Relaxed structures from a DFT study of Cl on C's site next to Ga on Si's site in SiC (P63mc); 4H polytype, on the hexagonal site of C and the hexagonal site of Si

They can include metastable forms, forms that only their symmetry keeps from distorting, and reference structures, such as a clean host or a free molecule. Many lattices were held, and may come from another functional. Learned potentials proposed many of the starting structures, and made any amorphous part.

A supercell with the defect (79 C, 1 Cl, 1 Ga and 79 Si atoms, charge +1, net moment 1 μB), relaxed in HSE06:
160
Lattice="-6.1558 10.6622 0 7.6948 -2.6655 -10.0772 -12.3116 -5.3311 0" pbc="T T T"
Si 0.011 -5.324 -10.073
Si -4.618 -2.674 -10.071
Si -1.529 -2.663 -10.075
Si -6.159 -0.004 -10.071
Si 0.001 0 -10.076
Si -7.699 2.663 -10.071
Si -4.617 2.663 -10.07
Si -1.539 2.659 -10.071
Si 1.544 2.66 -10.076
Si -3.072 5.332 -10.075
Si 0.001 5.325 -10.074
C -6.268 -5.271 -8.238
C -2.964 -5.267 -8.233
C -7.707 -2.654 -8.189
C -4.618 -2.671 -8.175
C 1.545 -2.663 -8.188
C 4.618 -2.664 -8.187
C -1.52 -2.647 -8.184
C -9.228 -0.016 -8.191
C -6.157 0 -8.182
C -3.082 -0.003 -8.187
C -0.004 0.006 -8.189
C 3.054 0.002 -8.191
C -10.775 2.537 -8.238
C -7.695 2.668 -8.181
C -4.615 2.665 -8.184
C -1.544 2.656 -8.187
C 1.536 2.661 -8.192
C -6.127 5.335 -8.184
C -3.067 5.33 -8.188
C -0.007 5.308 -8.188
Ga -4.617 -6.222 -7.937
Si -6.179 -3.545 -7.581
Si -3.054 -3.54 -7.581
Si 0.011 -3.549 -7.561
Si -7.699 -0.89 -7.56
Si -4.619 -0.89 -7.557
Si -1.536 -0.877 -7.563
Si 1.527 -0.887 -7.564
Si 4.592 -0.879 -7.584
Si -9.233 1.754 -7.578
Si -6.156 1.777 -7.557
Si -3.08 1.771 -7.557
Si -0.002 1.777 -7.559
Si 3.07 1.778 -7.563
Si -4.601 4.443 -7.561
Si -1.539 4.429 -7.557
Si 1.539 4.432 -7.564
Si -7.669 4.455 -7.581
Si -3.074 7.107 -7.561
Si -0.005 7.083 -7.577
C -7.724 -6.222 -5.665
C -9.239 -3.556 -5.661
C -6.167 -3.53 -5.666
C -3.064 -3.524 -5.666
C -10.772 -0.909 -5.671
C -7.693 -0.89 -5.662
C -4.62 -0.89 -5.661
C -1.539 -0.874 -5.665
C 1.524 -0.891 -5.665
C -12.357 1.748 -5.679
C -9.193 1.754 -5.682
C -6.156 1.778 -5.663
C -3.083 1.77 -5.663
C -0.004 1.775 -5.662
C -7.667 4.444 -5.665
C -4.602 4.438 -5.665
C -1.545 4.424 -5.662
C -6.15 7.111 -5.662
C -3.077 7.108 -5.666
Cl -10.775 4.435 -5.574
Si -7.72 -2.636 -5.036
Si -4.617 -2.649 -5.028
Si -1.509 -2.627 -5.038
Si -9.238 -0.025 -5.027
Si -6.158 0.002 -5.037
Si -3.082 0.002 -5.037
Si -0.005 0.008 -5.037
Si 3.033 0.006 -5.033
Si -7.685 2.657 -5.032
Si -4.614 2.661 -5.041
Si -1.545 2.656 -5.038
Si 1.531 2.661 -5.038
Si -6.107 5.339 -5.035
Si -3.066 5.329 -5.041
Si -0.003 5.293 -5.025
Si -4.609 7.997 -5.04
Si -1.549 7.986 -5.03
Si -6.448 -5.161 -4.916
Si -8.944 5.502 -4.918
Si -10.774 2.086 -4.825
C -4.621 2.663 -3.156
C -3.077 5.332 -3.156
C -7.691 7.998 -3.152
C -4.611 7.994 -3.155
C -9.241 -5.332 -3.143
C -10.772 -2.667 -3.146
C -7.694 -2.668 -3.149
C -4.615 -2.664 -3.147
C -12.328 -0.018 -3.132
C -9.219 -0.011 -3.138
C -6.153 0 -3.15
C -3.079 -0.003 -3.15
C -0.001 -0.002 -3.149
C -13.851 2.662 -3.146
C -10.776 2.663 -3.085
C -7.695 2.663 -3.149
C -1.544 2.658 -3.15
C -12.33 5.34 -3.115
C -9.215 5.342 -3.119
C -6.148 5.332 -3.148
Si -10.779 -4.442 -2.514
Si -7.726 -4.426 -2.482
Si -12.32 -1.788 -2.513
Si -9.225 -1.777 -2.52
Si -6.156 -1.771 -2.516
Si -3.072 -1.772 -2.515
Si -10.774 0.849 -2.502
Si -13.852 0.877 -2.51
Si -7.688 0.881 -2.513
Si -4.614 0.889 -2.521
Si -1.541 0.885 -2.52
Si -12.324 3.544 -2.5
Si -9.222 3.544 -2.504
Si -15.392 3.552 -2.513
Si -6.151 3.551 -2.519
Si -3.084 3.556 -2.533
Si -10.772 6.238 -2.505
Si -7.66 6.237 -2.485
Si -4.606 6.22 -2.519
Si -6.147 8.881 -2.528
C -10.773 -4.444 -0.62
C -12.311 -1.785 -0.617
C -9.208 -1.768 -0.639
C -6.146 -1.776 -0.623
C -13.849 0.887 -0.615
C -10.77 0.874 -0.607
C -7.688 0.893 -0.621
C -4.614 0.89 -0.626
C -1.538 0.885 -0.625
C -15.388 3.553 -0.619
C -12.314 3.553 -0.615
C -9.234 3.552 -0.62
C -6.159 3.554 -0.628
C -3.099 3.565 -0.65
C -13.852 6.223 -0.606
C -10.771 6.217 -0.621
C -7.691 6.215 -0.611
C -4.616 6.218 -0.627
C -9.228 8.883 -0.622
C -6.154 8.859 -0.647
Si -10.738 -2.649 -0.029
Si -6.151 0.001 -0.001
Si -3.078 0 -0.003
Si -10.774 2.656 0.001
Si -4.625 2.666 -0.008
Si -1.576 2.68 -0.035
Si -3.083 5.331 -0.004
Si -4.616 7.987 -0.003
Si -6.158 10.619 -0.031
